Simulation summary

r²SCAN run on ThCr2Si2-type LaCo2P2 (space group I4/mmm) finished: Fermi-level density of states = 0.49 per eV per atom